formula	space group	case	functional	result
Au3K2CsP2	#166	Mössbauer hyperfine parameters of 197Au	r2SCAN+rVV10	quadrupole splitting (Au) -5.66 mm/s; field gradient Vzz (Au) -53.3 ×10²¹ V/m²; field gradient's asymmetry (Au) 0.05
Y2Pd3AuSi4	P-4m2	197Au Mössbauer spectrum	r²SCAN	quadrupole splitting (Au) -0.13 mm/s; field gradient Vzz (Au) -1.22 ×10²¹ V/m²; field gradient's asymmetry (Au) 0.00
Zn3Au2Ag2	#12	Mössbauer hyperfine parameters of 197Au	r²SCAN	quadrupole splitting (Au) 0.48 mm/s; field gradient Vzz (Au) 4.09 ×10²¹ V/m²; field gradient's asymmetry (Au) 0.84
Sr2Ag3Au	Cm	197Au Mössbauer spectrum	r²SCAN	quadrupole splitting (Au) 1.74 mm/s; field gradient Vzz (Au) 16.2 ×10²¹ V/m²; field gradient's asymmetry (Au) 0.28
TiPd5Au2	I4/mmm	197Au Mössbauer spectrum	r²SCAN	quadrupole splitting (Au) 0.38 mm/s; field gradient Vzz (Au) 3.57 ×10²¹ V/m²; field gradient's asymmetry (Au) 0.00
Ti2RuIr	P4/mmm	193Ir Mössbauer spectrum	r²SCAN	quadrupole splitting (Ir) 1.38 mm/s; field gradient Vzz (Ir) 8.97 ×10²¹ V/m²; field gradient's asymmetry (Ir) 0.00
AuGeP	#5	Mössbauer hyperfine parameters of 197Au	r²SCAN	quadrupole splitting (Au) 5.28 mm/s; field gradient Vzz (Au) 49.7 ×10²¹ V/m²; field gradient's asymmetry (Au) 0.10
Al3Au2Y	#191	Mössbauer hyperfine parameters of 197Au	r²SCAN	quadrupole splitting (Au) -1.87 mm/s; field gradient Vzz (Au) -17.7 ×10²¹ V/m²; field gradient's asymmetry (Au) 0.00
Au6Cs4S5	#157	Mössbauer hyperfine parameters of 197Au	r2SCAN+rVV10	quadrupole splitting (Au) -5.73 mm/s; field gradient Vzz (Au) -54.0 ×10²¹ V/m²; field gradient's asymmetry (Au) 0.08
Ca2AuIn	P4/mmm	197Au Mössbauer spectrum	r²SCAN	quadrupole splitting (Au) -0.16 mm/s; field gradient Vzz (Au) -1.54 ×10²¹ V/m²; field gradient's asymmetry (Au) 0.00
Ga4AuCu3Sr2	#115	Mössbauer hyperfine parameters of 197Au	r²SCAN	quadrupole splitting (Au) 0.50 mm/s; field gradient Vzz (Au) 4.69 ×10²¹ V/m²; field gradient's asymmetry (Au) 0.00
IrGd3	#62	Mössbauer hyperfine parameters of 193Ir	r²SCAN	quadrupole splitting (Ir) 3.86 mm/s; field gradient Vzz (Ir) 23.9 ×10²¹ V/m²; field gradient's asymmetry (Ir) 0.54